Within LAK + Landauer transport, C at the Σ5 (210)[001] symmetric tilt grain boundary in bcc Mo (interstitial, 1.13 solute atoms per nm²) (remark: the same calculation in r2SCAN missed its lab check on pure metals' clean boundaries; may not be converged) is found to have a specific resistance added to the clean boundary's of -0.001 fΩ m², a specific resistance of 0.990 fΩ m², a mean electron reflection probability of 53.6 % and a Landauer conductance per area of 0.5414 ×10¹⁵ S/m². a gas-phase intermediate on the protolysis route from NbCl5 + N2H4 to Nb(NH2NH)Cl4 + HCl (2S + 1 = 1, sole reacting bonds: old H-N, new Nb-N) was studied in ωB97M-V//ωB97X-D3(BJ) (remark: not checked against measurements), where its enthalpy at 298 K relative to the separated reactants equals -26.5 kJ/mol. O bound to the Al vacancy in AlCo (Pm-3m) (O surrounded by 1 Co and 4 Al, one Co atom transferred from the Co to the Al sublattice) was studied in DFT-r2SCAN (remark: run without spin, though r2SCAN would give the crystal moments), where its vibrational energy ħω of O in the fixed host (lowest of three modes) equals 44 meV, its vibrational energy ħω of O in the fixed host (middle of three modes) equals 50 meV and its vibrational energy ħω of O in the fixed host (highest of three modes) equals 61 meV. aqueous-phase scission by HF of the Al–O linkage in the [Al(OH)3–OSi(OH)3]⁻ cluster representing a silicate of aluminum (3 extra explicit H2O, [etchant] = 1 M, incoming ligand coordinates to the metal first) was studied in ωB97M-V/SMD//B3LYP-D4 (remark: this method missed its lab check; includes the metal's uptake of water; the metal may hold too few waters; forms with a further bridge, which can be much lower, were left out), where its electronic energy of the product complex relative to the separated reactants equals -91.5 kJ/mol. the gas-phase reaction of NbF5 with CH3CH(CH3)OH to form Nb(CH3CH(CH3)O)F4 by proton transfer and HF elimination was studied in CCSD(T)//ωB97X-D3(BJ) (remark: the same calculation in ωB97M-V missed its lab check on activation energies; the saddle lies below the separated products; its basis overbinds saddles with such heavy atoms, so the barrier is probably too low), where its activation enthalpy at 298 K (from separated reactants, singlet path) equals -17.9 kJ/mol. Within harmonic transition-state theory on rev-vdW-DF2, the reaction CHNC(CH3)NC* + O* → CNC(CH3)NC* + OH* on Ni(111) (remark: this method missed its lab check on barriers) is found to have a log10 of the forward rate constant in s⁻¹ (200 °C, per site at unit coverages) of 4.2, a log10 of the forward rate constant in s⁻¹ (300 °C, per site at unit coverages) of 5.9, a log10 of the forward rate constant in s⁻¹ (400 °C, per site at unit coverages) of 7.2 and a log10 of the backward rate constant in s⁻¹ (300 °C, per site at unit coverages) of 0.6. Within RPBE ΔSCF on r2SCAN+rVV10 geometries, a surface Rh atom (bonded to 9 Rh, and to N of the adsorbate; 0.3 Å above the adsorbate-free surface's top heavy atom; one of 2 alike) beside intact adsorbed Ta(NMe2)5 on bare Rh(111) slab (adsorbate coverage of 1.01 per nm²) (remark: its lab check passed, but had no case like this; at best metastable, as a reacted form is lower) is found to have a core-level Rh 3d5/2 binding energy (from the Fermi level, calibrated to one measured line) of 307.03 eV and a core-level Rh 3d5/2 binding-energy shift (relative to the substrate's own line) of -0.19 eV. Within PBEsol ΔSCF on r2SCAN+rVV10 geometries, an I atom (bonded to Sn; one of 4 alike) of gaseous tin tetraiodide (SnI4) (isolated molecule) is found to have a core-level I 3d5/2 binding energy (from the vacuum level, calibrated to one measured line) of 626.36 eV and a core-level I 3d5/2 binding-energy shift (relative to I bonded to H in gaseous HI) of -1.20 eV. Ti substituting for one Al atom at a depth of 5.5 Å in Al-terminated γ-TiAl(110) (indices in the basis of the four-atom cell's lattice vectors) was studied in rev-vdW-DF2, where its height of Ti above the clean surface's top atoms equals -5.52 Å, its displacement of Ti from the lattice site equals 0.02 Å, its distance from Ti to the nearest Ti equals 2.79 Å, its distance from Ti to the nearest Al equals 2.82 Å, its Bader charge of Ti equals 0.43 e and its largest displacement of a host atom equals 0.06 Å. Within r2SCAN+rVV10, the reaction AlMe2(OiPr) → AlMe(OiPr)* + Me* (AlMe2(OiPr) = isopropoxodimethylaluminium) at a full inhibitor layer of (dimethylamino)trimethylsilane (bound by SiMe3(NMe2) → SiC5H14N* + ½ H2; 2.0 per nm²) on W(110) (clean surface) (simulation cell cross-section 1.48 nm²) (remark: not checked against measurements; from a constrained structure, not a true saddle; the top may be a constrained point on the way into the layer) is found to have a transition-state energy (relative to the separated reactants) of -0.03 eV and a shift of the transition-state energy by the inhibitor (inhibited less uninhibited surface, each at its best site) of 2.95 eV. The removal of one surface atom as SiF2(g) on Si(100)-(2×1), with one Cl on each dimer atom, after replacing 1.7 Cl per nm² by F (1.18 nm² cell) was studied in rev-vdW-DF2//r2SCAN+rVV10 (remark: not checked against measurements; an upper bound), where its removal energy (at the easiest site found, with any ligands taken from the surface) equals 4.32 eV. An O atom (bonded to 2 In and 1 Ga; to 3 In and 1 Ga without the defect; 3.72 Å from the defect) at interstitial H (charge +1; as a hydroxyl; nearest metals In at 2.3 Å, Ga at 2.6 Å, In at 2.6 Å, In at 2.7 Å and Ga at 2.9 Å) in a-InGaZnO (In:Ga:Zn = 2:2:1) was studied in HSE06 on r2SCAN geometries (remark: such values missed their lab check; a learned potential made the glass), where its quadrupole coupling C_Q of ¹⁷O equals 5.39 MHz. Within HSE06 ΔSCF on r2SCAN+rVV10 geometries, a C atom (in CH3Ga; bonded to 3 H and Ga) of reacted GaMe3 (split into CH3Ga (on Al and N) and 2 × CH3 (on Al)) on pristine AlN(10-10) (adsorbate coverage of 1.08 per nm²) (remark: its lab check passed, but had no case like this; other products may be lower) is found to have a core-level C 1s binding energy (from the vacuum level of the adsorbate-free surface, calibrated to one measured line) of 289.52 eV. Within r2SCAN with spin–orbit coupling, Cu6BaAs2 (P4/mmm) (structure optimized with r2SCAN) is found to have a ballistic conductance per area (across the (001) plane) of 0.313 ×10¹⁵ S/m², a ballistic conductance per area (across the (100) plane) of 0.432 ×10¹⁵ S/m², a ballistic conductance per area (across the (110) plane) of 0.480 ×10¹⁵ S/m², a ballistic conductance per area (across the (101) plane) of 0.441 ×10¹⁵ S/m² and a ballistic conductance per area (across the (111) plane) of 0.478 ×10¹⁵ S/m². P42/nmc tetragonal HfO2, Y on 12.5% of cation sites, compensating O vacancies on 3.12% of O sites (coherent with the (111) plane of the polar phase at 0% biaxial strain, in its own most stable orientation, one SQS supercell (Hf28Y4O62)) was studied in r2SCAN+rVV10 (remark: the tetragonal cell is distorted, and is tetragonal only on average), where its mean Born effective charge of Y equals 3.94 e, its mean Born effective charge of Hf equals 5.19 e and its mean Born effective charge of O equals -2.60 e. Within PBEsol (partly with r2SCAN force constants) + T-matrix and Boltzmann transport, substitutional Ca in diamond (C) (defect charge -2, conc. 1E20 cm-3, temp. 300 K, relaxation-time approx., w/o free-carrier scattering) (remark: the same calculation in r2SCAN missed its lab check on dopants that give free carriers; from a small supercell, whose images affect the defect strongly) is found to have a phonon frequency (below which 50% of the heat is carried) of 10 THz and a phonon mean free path (below which 50% of the heat is carried) of 180 nm.